DFT results

An O atom (bonded to 3 In and 1 Zn at 2.01 to 2.25 Å) in amorphous 2:1:3 indium-gallium-zinc oxide (pristine, quenched model 4) was studied in HSE06 on r²SCAN geometries (remark: such values missed their lab check; a learned potential made the glass), where its ¹⁷O NMR quadrupolar coupling parameter C_Q equals -3.15 MHz.
An O atom (bonded to 2 In and 1 Ga; 2.62 Å from the defect) at interstitial H (charge +1; as a hydroxyl; nearest metals Ga at 2.5 Å, In at 2.5 Å, Ga at 2.7 Å, In at 2.7 Å and Ga at 3.0 Å) in amorphous In-Ga mixed oxide with a molar In-to-Ga ratio of 3:1 was studied in LAK on r²SCAN geometries (remark: such values missed their lab check; a learned potential made the glass; includes a lasting rearrangement of the glass), where its ¹⁷O NMR quadrupolar coupling parameter C_Q equals 3.81 MHz.